Calculated properties

## tetragonal ZnMg₃O₄(111) surface (P4/mmm), ZnO termination above MgO, from the bulk band edges
DFT (r2SCAN) results
electron affinity: 1.6 eV

## trigonal Hg₄MgS₅(101̄0) surface (P3m1), Hg₅S₅ termination above Mg₂Hg₃S₅, from the bulk band edges
r²SCAN+rVV10 results
electron affinity: 5.7 eV

## monoclinic VP₂O₇(001) surface (P2₁), O (out of PO₂) termination above PO (out of PO₂) and O, from the bulk band edges
hybrid DFT (HSE06) results
electron affinity: 7.5 eV

## Ruddlesden-Popper ZrBa₂S₄(001) surface, S termination above Ba, from the bulk band edges
r²SCAN+rVV10 results
electron affinity: 3.8 eV

## monoclinic TcSbO₂F₈(101̄) surface (P2₁/c), 2 F termination above F, from the bulk band edges
r²SCAN+rVV10 results
electron affinity: 6.8 eV

## CdZnTe2 (P3m1), (10-12) surface, ending in half a plane of Te over Zn, from the bulk band edges
r²SCAN+rVV10 results
electron affinity: 4.6 eV

## thortveitite-type Ca2As2O7 (C2/m), (010) surface, ending in Ca over 2 O, from the bulk band edges
DFT (r2SCAN) results
electron affinity: 1.8 eV

## B3 zinc oxide(110) surface, ZnO termination above ZnO, from the bulk band edges
hybrid DFT (HSE06) results
electron affinity: 4.5 eV
lab value: ZnO (wurtzite, P63mc): electron affinity = 4.35 eV

## tetragonal Pt₂BaS₃(001) surface (P4₁2₁2), S (out of BaS₃) termination above 2 Pt, from the bulk band edges
hybrid DFT (HSE06) results
electron affinity: 4.1 eV

## monoclinic Fe₄NiCuO₈(100) surface (C2/m), a half layer of Fe₂O₂ termination above O, from the bulk band edges
hybrid DFT (HSE06) results
electron affinity: 6.0 eV

## cubic barium iron tantalate(100) surface (Fm3̄m), FeTaO₄ termination above Ba₂O₂, from the bulk band edges
r²SCAN+U results
electron affinity: 4.2 eV

## K2AuBi (Cmcm), (100) surface, ending in K over AuBi, from the bulk band edges
hybrid DFT (HSE06) results
electron affinity: 0.7 eV

## monoclinic Ga₂Ca₃N₄(110) surface (C2/c), Ca termination above N, from the bulk band edges
hybrid DFT (HSE06) results
electron affinity: 0.0 eV

## Y3In5S12 (P21/m), (001) surface, ending in S over InS, from the bulk band edges
DFT (r2SCAN) results
electron affinity: 4.8 eV

## GaVO4 (I-4), (112) surface, ending in O over GaV, from the bulk band edges
DFT (r2SCAN) results
electron affinity: 5.3 eV

## triclinic V₉S₈(010) surface (P1), 2 S termination above V, from the bulk band edges
DFT (r2SCAN) results
electron affinity: 4.9 eV

## tetragonal FeInAs₂O₈(110) surface (I4̄m2), 2 O termination above FeAs, from the bulk band edges
r²SCAN+U results
electron affinity: 6.1 eV

## trigonal InLaTeO₆(101̄2) surface (P3̄1c), O termination above 2 O, from the bulk band edges
DFT (r2SCAN) results
electron affinity: 3.6 eV

## orthorhombic CuBiSF₂(130) surface (Cmcm), S termination above Bi, from the bulk band edges
hybrid DFT (HSE06) results
electron affinity: 3.4 eV

## monoclinic Be₂MgSe₃(331̄) surface (Cc), Se termination above MgBe₂Se, from the bulk band edges
hybrid DFT (HSE06) results
electron affinity: 3.0 eV

## cubic ZrMg₆O₈(100) surface (Fm3̄m), Mg₂ZrO₄ termination above O, from the bulk band edges
hybrid DFT (HSE06) results
electron affinity: -0.2 eV

## InGaAsP (R3m), (01-18) surface, ending in InP over GaAs, from the bulk band edges
hybrid DFT (HSE06) results
electron affinity: 4.2 eV

## GdLuO3 (Pnma), (100) surface, ending in 2 O over GdO, from the bulk band edges
DFT (r2SCAN) results
electron affinity: 1.3 eV

## hexagonal barium aluminate(0001) surface (P6₃), BaO termination above Ba₃O₃, from the bulk band edges
hybrid DFT (HSE06) results
electron affinity: 0.1 eV